Simulation summary

Within r²SCAN, trigonal LiO$_6$TaTe (P-31c) is found to have a volume of 12.4 Å³/atom. the monoclinic LaMgO$_6$SbSr(10-1) surface (P2$_1$) was studied in r²SCAN, where its surface energy equals 1.49 J/m2. Within the study of doping limits (r2SCAN+rVV10, against HSE06's band edges), monoclinic CdHg$_2$Te$_3$ (Cc) is found to have a n-type doping limit below the conduction-band bottom of -0.42 eV and a p-type doping limit above the valence-band top of -0.32 eV. The (10-11) surface of Sc5Hf2Ta3Os10 (R-3m) was studied in r²SCAN, where its surface energy equals 3.08 J/m2. monoclinic BaC$_6$O$_6$Ti$_9$ (C2/m) was studied in r²SCAN, where its shear modulus equals 87 GPa and its Young's modulus equals 219 GPa. Within r²SCAN, tetragonal Ni$_{23}$ReSi$_8$ (P4/mmm) is found to have a density of 8.61 g/cm³, an energy above competing phases of 49 meV/atom, a cohesive energy of 5.13 eV/atom and a states at Fermi level of 0.55 per eV per atom. Within r²SCAN, tetragonal C$_5$Ta$_4$Ti (I4/m) is found to have a magnetic moment of 0.00 μB/atom. Within r²SCAN, monoclinic Ni$_{14}$SiTi (C2/m) is found to have a density of 8.68 g/cm³, an energy above competing phases of 56 meV/atom, a cohesive energy of 4.83 eV/atom and a states at Fermi level of 1.03 per eV per atom.